r2SCAN predicts that CaAl2Si3O10 in Cc has a CBM effective mass of 0.54 m0. r²SCAN+rVV10 predicts that Rb4Sc3PuTe8 in R-3m has a CBM effective mass of 11.00 m0. r2SCAN gives Sr2Fe3O3Se2 in Pbam a CBM effective mass of 15.00 m0. r²SCAN+U gives BaMgNiF6 in P-31c a CBM effective mass of 32.00 m0. r²SCAN+rVV10 gives Rb2YInCl6 in P21/c a CBM effective mass of 1.10 m0. r2SCAN predicts that KBaOsO4 in I4mm has a CBM effective mass of 0.84 m0. r2SCAN predicts that CuU2Si2O10(OH)2·6H2O in P-1 has a CBM effective mass of 29.00 m0. r²SCAN+rVV10 predicts that C18H26MgN8O10S2 in P-1 has a CBM effective mass of 5.20 m0.